{"formula": "WAl", "sg": "P4/nmm, No. 129", "xc": "r²SCAN+SOC", "theoretical energy band gap [eV]": 0.00}
{"formula": "IrInO4", "sg": "P2/c, No. 13", "case": "neutral vacancy on the iridium sublattice, 24-atom cell, from the pure elements", "xc": "MACE-MPA-0 (machine-learned potential)", "formation enthalpy [eV]": 5.51}
{"formula": "BiSeBr", "sg": "P3m1", "case": "sheet, 2 layers", "xc": "HLE17", "conduction-band effective mass [mₑ]": 0.33}
{"formula": "CeFe4As12", "sg": "Im-3, No. 204", "case": "neutral nitrogen at an interstitial site, 34-atom cell", "xc": "PBEsol", "displacement d_max of the most displaced host atom [angstrom]": 0.307}
{"formula": "Mg2Ga2S5", "sg": "C2/m, No. 12", "xc": "rev-vdW-DF2", "conduction-band effective mass [mₑ]": 0.20}
{"formula": "Pb4S2SeTe", "sg": "R-3m, No. 166", "case": "gallium-on-lead substitution (next to 3 S and 3 Se), 1 in 16", "xc": "LDA", "remark": "doubtful: it includes the strain energy of another functional's geometry", "ΔE_sub [eV]": 1.15}
{"formula": "In2AlP3", "sg": "Cmc21, No. 36", "xc": "HSE12s", "theoretical energy band gap [eV]": 2.10}
{"formula": "MnCu3Al4", "sg": "P4/mmm", "case": "neutral Mn-on-Cu antisite (next to 8 Al and 6 Cu), 32-atom cell, from the pure elements", "xc": "r2SCAN", "formation enthalpy [eV]": -0.49}
{"formula": "LaYPd2", "sg": "P4/mmm, No. 123", "case": "neutral vacancy on the lanthanum sublattice, 32-atom cell, from the pure elements", "xc": "HSE06", "remark": "doubtful: it includes the strain energy of another functional's geometry", "formation enthalpy [eV]": 1.04}
{"formula": "inverse Heusler Mn2CoGa", "sg": "F-43m, No. 216", "case": "molybdenum-on-manganese substitution (next to 4 Co and 4 Mn), 1 in 16", "xc": "PBEsol", "remark": "doubtful", "cell parameter a [angstrom]": 5.681, "average bond length at the dopant site (8 nearest neighbors) [angstrom]": 2.488, "change in average atomic volume [%]": 0.949}
{"formula": "Hf3Ti2Pt3", "sg": "P63/mcm, No. 193", "case": "neutral interstitial hafnium, 32-atom cell", "xc": "r2SCAN", "displacement d_max of the most displaced host atom [angstrom]": 2.961}
{"formula": "Ga4Al3N7", "sg": "Cm, No. 8", "case": "zinc-on-gallium substitution (site 4 of 4), 1 in 8", "xc": "GAM", "theoretical largest gap near E_F [eV]": 2.752, "theoretical energy separation between the highest filled and lowest empty states [eV]": 0.000}
{"formula": "La6Ag6BiSb5", "sg": "P-62m, No. 189", "case": "close pair", "xc": "HSE06", "remark": "doubtful: it includes the strain energy of another functional's geometry", "pair interaction energy (negative = attractive) [eV]": -0.013}
{"formula": "Pt3NiAl2", "sg": "C2/m", "case": "Ir substituting for Pt (next to 6 Al, 2 Ni and 4 Pt), 1 in 18", "xc": "MACE-MPA-0 (machine-learned potential)", "ΔE_sub [eV]": 0.50}
{"formula": "Sc2HfS4", "sg": "Cmmm, No. 65", "xc": "PBEsol", "electronic DOS in a window of about ±0.4 eV centered on the Fermi energy [states/eV per atom]": 0.404}
{"formula": "W2As3", "sg": "C2/m, No. 12", "case": "zinc-on-tungsten substitution (8-fold site), 1 in 12", "xc": "r²SCAN+SOC", "electronic DOS in a window of about ±0.4 eV centered on the Fermi energy [states/eV per atom]": 0.380}
{"formula": "(110)-oriented Ti5Pd surface", "sg": "P4/mmm, No. 123", "case": "8.2 Å film", "xc": "r2SCAN", "specific surface energy [J m-2]": 1.82}
{"formula": "Mo2Ru5Cu", "sg": "Amm2, No. 38", "xc": "r²SCAN+SOC", "electronic DOS in a window of about ±0.4 eV centered on the Fermi energy [states/eV per atom]": 0.750}
{"formula": "(100)-oriented Y3AsS2 surface", "sg": "Immm, No. 71", "case": "3.9 Å film", "xc": "r²SCAN+rVV10", "work function Φ [eV]": 2.73}
{"formula": "PbSn5Se6", "sg": "C2/m, No. 12", "xc": "LDA", "theoretical energy separation between the highest filled and lowest empty states [eV]": 0.036}
{"formula": "In5GaTeSe5", "sg": "P3m1, No. 156", "case": "neutral vacancy on the indium sublattice (site 1 of 5), 36-atom cell, from the pure elements", "xc": "MACE-MPA-0+D3(BJ) (machine-learned potential)", "formation enthalpy [eV]": 1.54}
{"formula": "Sr2SbBr", "sg": "R-3m, No. 166", "xc": "PET-MAD-S 1.6 (machine-learned potential)", "elastic stiffness constant C44 [GPa]": 16.87, "Hill-averaged Poisson ratio": 0.230, "polycrystalline longitudinal sound velocity [km/s]": 3.376, "polycrystalline transverse sound velocity [km/s]": 1.999, "θ_D^el [K]": 198.2}
{"formula": "Ti5Sn2", "sg": "C2/m, No. 12", "case": "neutral vacancy on the titanium sublattice (site 3 of 3), 28-atom cell, Sn-rich", "xc": "PET-OMAD-S (machine-learned potential)", "formation enthalpy [eV]": 1.43}
{"formula": "Fe8In", "sg": "C2/m, No. 12", "xc": "HSE06", "magnetic moment [μB/atom]": 2.49}
{"formula": "MnCrAlO4 spinel", "sg": "Imma, No. 74", "case": "neutral vacancy on the manganese sublattice, 28-atom cell", "xc": "MVS", "remark": "doubtful: the moment doesn't fit the electron count, so bands are partly filled on this k-mesh", "total magnetization of the cell [μB]": 4.399, "maximum atom-resolved spin moment [μB]": 4.459}
{"formula": "(001)-oriented RuAl12 surface", "sg": "Im-3, No. 204", "case": "11.2 Å film", "xc": "PBEsol", "electronic DOS in a window of about ±0.2 eV centered on the Fermi energy [states/eV per atom]": 0.375}
{"formula": "K4Ta3NbO12", "sg": "Im-3m, No. 229", "xc": "DD-r²SCANH", "theoretical largest gap near E_F [eV]": 3.950, "theoretical energy separation between the highest filled and lowest empty states [eV]": 3.950}
{"formula": "Mn5CuGe2", "sg": "Amm2", "xc": "SevenNet-0 (machine-learned potential)", "remark": "doubtful: it relaxed to a cell whose proportions differ from the given one's by over 8%", "Voigt–Reuss–Hill shear modulus [GPa]": 30.48, "Hill-averaged Young's modulus [GPa]": 81.64, "highest Gamma-point phonon wavenumber of the calculated cell [cm-1]": 260.6, "Mn3Ge–Cu3Ge mixing energy (P63/mmc endmembers as reference) [meV atom⁻¹]": 83.20, "Hill-averaged Poisson ratio": 0.339, "polycrystalline longitudinal sound velocity [km/s]": 3.935}
{"formula": "Ti3VC2N2", "sg": "Cm", "xc": "BEEF-vdW", "remark": "doubtful: it includes the strain energy of another functional's geometry", "ΔH_f [eV atom⁻¹]": -1.15}
{"formula": "(110)-oriented sodium peroxide surface", "sg": "Cmce, No. 64", "case": "8.6 Å film", "xc": "r²SCAN+D3(BJ)-ATM", "specific surface energy [J m-2]": 0.76}
{"formula": "eulytine (bismuth orthosilicate)", "case": "scandium-on-bismuth substitution, 1 in 8", "xc": "LDA", "remark": "doubtful: it includes the strain energy of another functional's geometry", "ΔE_sub [eV]": -5.11}
{"formula": "Zr2BN", "sg": "Cmcm, No. 63", "xc": "PET-OMat-S (machine-learned potential)", "ΔH_f [eV atom⁻¹]": -1.28}